Formula; Theory; Remark; Zn_Rh–V_Rh pair migration barrier [eV]
Zn migration in bulk fcc Rh; PBEsol; the same calculation in r2SCAN missed its lab check; 1.82